Computed values

[r²SCAN] Co4 Mo1 Nb5 in P4/mmm (remark: doubtful: a missing or small moment may come from starting with too little spin, or none): mass density = 9.082 g cm⁻³, avg. NN distance rNN = 2.660 Å, lattice parameter a = 3.197 Å, c-axis lattice parameter = 14.24 Å, Co-site bond length averaged over the 14 nearest neighbours = 2.830 Å
[r²SCAN] Al3 O7 V1 in R3m (remark: doubtful): electron band mass = 5.71 m₀
[r²SCAN] YInPb2O7 in Imma: volume per atom = 13.5 A^3/atom
[RS-DDH] Ga4BP5 in R3m, at 6 GPa: theoretical band-gap energy = 1.41 eV